Simulation summary

Compound & Symmetry & Case & Method & Remark & Electron band mass [m_e] \\
\hline
Mo4S6SeTe & Pm & at 2 GPa & GLLB-SC & doubtful & 0.69 \\
W$_{3}$MoSe$_{8}$ & P$\bar{6}$m2 & ε$_{biax}$ = +1% in the (0001) plane & PBE+D3(BJ) & - & 0.54 \\
Mg$_{2}$Cd$_{3}$HgTe$_{6}$ & Cm & - & r2SCAN+D3(BJ) & - & 0.12 \\
YLaAl$_{2}$O$_{6}$ & R3 & - & PBEsol & - & 0.64 \\